sphalerite-type CdSe, +0.8% biaxial strain in the (001) plane | vdW-DF-cx | energy relative to the unstrained cell 0.351 meV/atom | mean in-plane stress, positive in tension 0.290 GPa